Simulation summary

1. Hf3Ni7 (P-1), (10-2) face, treated as non-magnetic: r2SCAN meta-GGA surface energy γ 2.4 J/m²
2. P2O3F4 (Cmcm), (201) face: r2SCAN+rVV10 surface energy γ 0.1 J/m²
3. TiFePt2 (P4/mmm), (212) face: r2SCAN meta-GGA surface energy γ 2.2 J/m²
4. orthorhombic WB, (111) face: r2SCAN meta-GGA surface energy γ 2.3 J/m²
5. P4O7Se (P-1), (100) face: r2SCAN+D4 surface energy γ 0.1 J/m²
6. murdochite-type Mg6MnO8, (100) face: r2SCAN+U surface energy γ 1.1 J/m²
7. BeGeP2 (I-42d), (111) face: r2SCAN meta-GGA (remark: may be polar) surface energy γ 1.3 J/m²
8. Ti5TaOs4 (R-3m), (11-23) surface: r2SCAN meta-GGA surface energy γ 2.8 J/m²
9. YCo3Ni2 (P6/mmm), (30-31) face: r2SCAN meta-GGA surface energy γ 2.0 J/m²
10. La3YO6 (R-3), (12-32) face: r2SCAN meta-GGA surface energy γ 1.1 J/m²
11. SrS3 (Aea2), (001) face: r2SCAN meta-GGA (remark: may be polar) surface energy γ 0.5 J/m²
12. MgBeSi2P4 (I-4), (100) face: r2SCAN meta-GGA surface energy γ 1.0 J/m²
13. Ti2Sn3 (Cmce), (111) face: r2SCAN meta-GGA surface energy γ 1.1 J/m²
14. GeMoO4 (I41md), (100) face: r2SCAN meta-GGA surface energy γ 1.1 J/m²
15. NiGeO2 (P21), (100) face: r2SCAN+U surface energy γ 0.8 J/m²
16. Mo2MnB2 (P4/mbm), (301) face: r2SCAN meta-GGA surface energy γ 3.2 J/m²
17. Fe5Co4Ge (C2/m), (101) face: r2SCAN meta-GGA surface energy γ 2.4 J/m²
18. Mn12Ge5 (I4/m), (112) face: r2SCAN meta-GGA surface energy γ 1.4 J/m²
19. ScFe4Al8 (I4/mmm), (100) surface: r2SCAN meta-GGA surface energy γ 1.7 J/m²
20. Ta2CrB2 (P4/mbm), (211) face, treated as non-magnetic: r2SCAN meta-GGA surface energy γ 3.8 J/m²
21. dimorphite (As4S3) (Pnma), (021) face: r2SCAN+D4 surface energy γ 0.1 J/m²
22. Y12MgCo5 (Immm), (100) surface: r2SCAN meta-GGA surface energy γ 1.0 J/m²
23. HfAuGa (P-6m2), (11-20) face: r2SCAN meta-GGA surface energy γ 1.8 J/m²
24. Y12Co6Te (Im-3), (100) surface: r2SCAN meta-GGA surface energy γ 1.2 J/m²